First-principles data

* triclinic NiCr₃P₆O₂₄ [#1]: r2SCAN+U minimum phosphorus–oxygen bond distance d_min 1.51 angstrom, minimum chromium–oxygen bond distance d_min 1.80 angstrom, minimum nickel–oxygen bond distance d_min 1.89 angstrom
* triclinic V₄CrMnO₁₂ [#1]: r2SCAN+U separation of the two highest valence bands in the VBM spin channel 1.04 eV
* triclinic MnNi₃Li₃O₈ [#2]: r2SCAN+U atomic volume 9.0 A^3/atom
* cubic ScMnSr₂O₆ [#225]: r2SCAN+U g(E_F) 0.26 per eV per atom
* Ti3O5(SeO3) [P1]: DFT-r2SCAN hole effective mass at 19° from [110] 2.0 m0, hole effective mass at 26° from [11̄0] 4.5 m0, hole effective mass at 20° from [101̄] 6.1 m0
* rhombohedral HfSc [#166]: DFT-r2SCAN Sc 3d PDOS per atom integrated over occupied states 1.8, centre of gravity of the occupied Sc 3d states with respect to the Fermi energy -1.10 eV, Hf 5d PDOS per atom integrated over occupied states 3.1, centre of gravity of the occupied Hf 5d states with respect to the Fermi energy -1.51 eV
* orthorhombic BiYbLi [#62]: r2SCAN+rVV10 atomic volume 24.7 A^3/atom
* ZrZnIn [Cmmm]: DFT-r2SCAN elastic modulus c11 169 GPa, elastic modulus c12 60.6 GPa, elastic modulus c13 78.5 GPa, elastic modulus c22 163 GPa, elastic modulus c23 63.7 GPa, elastic modulus c33 156 GPa
* monoclinic GeSbS [#12]: r2SCAN+rVV10 atomic volume 25.9 A^3/atom
* monoclinic Pd₃LaP₂ [#12]: DFT-r2SCAN atomic volume 17.3 A^3/atom
* monoclinic Sr₃AsI₃ [#11]: r2SCAN+rVV10 As 4s PDOS per atom integrated over occupied states 1.8, occupied As 4s band center relative to the valence band maximum -8.63 eV, As 4p PDOS per atom integrated over occupied states 5.0, occupied As 4p band center relative to the valence band maximum -0.50 eV, I 5p PDOS per atom integrated over occupied states 5.7, occupied I 5p band center relative to the valence band maximum -2.93 eV
* Cs3Cu3As2 [R-3m]: r2SCAN+rVV10 ⟨V_Bader⟩(Cs) 35.8 Å^3, ⟨V_Bader⟩(Cu) 20.8 Å^3, ⟨V_Bader⟩(As) 32.8 Å^3